Computed values

Q: What does transition-state theory on rev-vdW-DF2//r²SCAN+rVV10 give for RuO4 adsorbed on a full inhibitor layer of trichloro(propyl)silane (bound by Si(nPr)Cl3 + H* → SiC3H7Cl2* + HCl; 2.6 per nm²) on amorphous Si3N4 with 4.3 NH2 and 4.3 NH per nm² (1.16 nm² cell) (remark: not checked against measurements; one patch of a glass that a learned potential made; the slab has a lower form; with estimated vibrations)?
A: The lg(k_des/s⁻¹), molecular desorption, T = 150 °C is 12.5.

Q: What does vdW-DF2 give for CO2 adsorbed on bare TiN(111), ending in Ti (coverage 1.08 per nm², intact) (remark: the program warned about an electronic state; at best metastable, as a reacted form is lower in r2SCAN+rVV10)?
A: The shortest bond from adsorbate C to surface Ti is 2.17 Å.

Q: What does HSE06 hybrid DFT give for interstitial H near the interface of pseudomorphic Si on Si0.75Ge0.25(001) (1.3 Å into the Si from interface 1, bonded to 2 Si at charge +1, bonded to 1 Si at charge -1) (remark: one site in one model; this method missed its lab check)?
A: The ε(+1/-1) − E_VBM, Si0.75Ge0.25 is 0.58 eV, the trap level (+1/-1) below EC of Si0.75Ge0.25 is 0.43 eV, the ε(+1/-1) − E_VBM, Si is 0.75 eV and the trap depth below the Si conduction band, +1/-1 transition is 0.23 eV.

Q: What does RPBE ΔSCF on r²SCAN+rVV10 geometries give for a surface Si atom (bonded to 3 Co and 3 Si, and to O of the adsorbate; level with the adsorbate-free surface's top heavy atom) beside intact adsorbed AlMe2(OiPr) on clean Si-Co-Si trilayer-terminated CoSi2(111) (at a coverage of 0.91/nm²) (remark: its lab check passed, but had no case like this; at best metastable, as a reacted form is lower)?
A: The Fermi-referenced Si 2p3/2 XPS binding energy calibrated to a single measured peak is 99.75 eV and the EB(Si 2p3/2) − EB(substrate Si 2p3/2) is 0.25 eV.

Task: estimate the RPBE//r²SCAN+rVV10 result for the reaction Ni(NH3)2* + 2 Cl* → Ni vacancy + NiCl2(NH3)2(g) at a top Ni atom (originally bonded to 5 Cl) on (10-14) NiCl2 (lateral cell area of 1.44 nm²) (remark: not checked against measurements; another spin state is close in energy).
Answer: etch product desorption energy 0.46 eV

Task: estimate the HSE06-D3(BJ)//r²SCAN+rVV10 result for the reaction P (second layer) + Si (top layer) → P (top layer) + Si (second layer) (direct exchange between the top two layers; the two bonded atoms swap places directly, with no adatom or vacancy to help) on clean Si(001)-2×1, strained by +3.0% in its plane (2.51 nm² cell) (remark: not checked against measurements; a bare dimer is flat rather than buckled in some state; its electronic state is in doubt; on this stretched face a flat dimer may be lower).
Answer: reaction energy ΔE -0.66 eV

Q: What does optB88-vdW give for CH2 on bare C54-phase TiSi2(001) (non-dissociative adsorption, θ = 0.64 nm⁻²) (remark: the thin slab distorts; the surface is metastable, as it has a lower form)?
A: The shortest bond from adsorbate C to surface Si is 1.95 Å.

Q: What does B2GP-PLYP-D3(BJ)//ωB97X-D3(BJ) give for gaseous Ta(NH2)2 (name: diamidotantalum) (remark: not checked against measurements)?
A: The ionisation energy (vertical) is 6.54 eV.

Q: What does HSE06 on r²SCAN geometries give for an O atom (bonded to 1 In and 3 Zn; 3.27 Å from the defect) at an O vacancy (charge +2; the missing O was bonded to 4 Zn; nearest metals Zn at 2.1 Å, Zn at 2.5 Å, Zn at 2.6 Å, Zn at 2.7 Å and Zn at 3.7 Å) in amorphous ternary oxide containing indium and zinc in a mole ratio of 1 to 5 (remark: such values missed their lab check; a learned potential made the glass; includes a lasting rearrangement of the glass)?
A: The ¹⁷O quadrupole coupling C_Q (eQV_zz/h) is 3.48 MHz.

Q: What does rev-vdW-DF2 give for Ru(cyclo[C(CH2CH2)CHCHCHCH])(EtCp) adsorbed on Ru(10-11) (remark: some starts fell apart, so it may be short-lived)?
A: The net charge of the adsorbed species by Bader analysis is -0.57 e, the ΔΦ upon adsorption (1 adsorbate per 1.59 nm²) is -1.19 eV and the highest harmonic wavenumber of the adsorbate is 3146 1/cm.

Task: estimate the scalar-relativistic Hartree-Fock result for a two-atom system of uncharged Ne and Te in free space (lowest-lying state found, measured from the free-atom dissociation limit) (remark: not checked against measurements).
Answer: interaction energy at a separation of 3 Å 0.137 eV and interaction energy at a separation of 3.25 Å 0.062 eV

Q: What does r²SCAN+rVV10 give for polar o-HfO2 with 12.5% of the cations replaced by Al, placed by filling adjacent cation planes normal to its b axis in turn, and 3.12% of the O sites vacant for compensation (zero stress, Hf28Al4O62 supercell, lowest-energy unconstrained polarization switching path found for 32 formula units)?
A: The V/N_cation at the transition state is 32.68 Å³ and the calculated energy band gap (at the transition state) is 4.5 eV.